PET-OMat-S+D3(BJ) (machine-learned potential) predicts that CdZn<sub>2</sub>Se<sub>2</sub>Te (P3m1) has a volume of 26.4 Å³ per atom.
PET-MAD-S 1.6 (machine-learned potential) predicts that Zr6N (P-31m) (remark: without LO-TO splitting) has a highest zone-center phonon frequency of 478 cm⁻¹.
PET-OMAD-S+D3(BJ) (machine-learned potential) gives orthorhombic mercuric oxide (+3.38% shear strain between [100] and [001]) an energy relative to the unstrained cell of 0.670 meV/atom and a shear stress of 0.423 GPa.
SCAN gives LiSr<sub>2</sub>PO (P4/mmm) a theoretical smallest direct gap of 0.329 eV.
HSE06 predicts that scandium(III) sulfide (C2/m) (-1.5% uniaxial strain along [010]) has a theoretical band gap of 2.03 eV. Experimentally, unstrained Sc2S3 (Fddd) has a band gap of 2.8 eV.
HSE06+D3(BJ) predicts that TeSe<sub>2</sub> (C2/m) has a theoretical band gap of 0.55 eV.
r2SCAN predicts that Rb4OBrI (I4mm) (same cell size and shape as K4OBrI) has a lowest optical phonon at the zone centre (negative if imaginary) of 35.08 cm⁻¹.
HSE06 predicts that GeS2 (P42/mnm) has a theoretical band gap of 0.15 eV. When GeS2 (amorphous) is measured, the optical gap is 3.07 eV (298 K, Tauc gap).